compound	space group	theory	calculated bandgap [eV]
W<sub>3</sub>TaRh<sub>2</sub>	Fmm2	HSE06	0.00